First-principles data

## LaAu5Ga2Sn [P4/mmm]
r²SCAN results
electrons per atom (filled shells, Ga 4s): 1.2
band centre from the Fermi level (filled shells, Ga 4s): -7.32 eV
electrons per atom (filled shells, Ga 4p): 2.4
band centre from the Fermi level (filled shells, Ga 4p): -3.50 eV
electrons per atom (filled shells, Sn 5s): 1.8
band centre from the Fermi level (filled shells, Sn 5s): -6.96 eV

## TiFe3Co4 [Pmmm]
r²SCAN results
interband ε2 (3 eV): 24
interband ε2 (5 eV): 5.6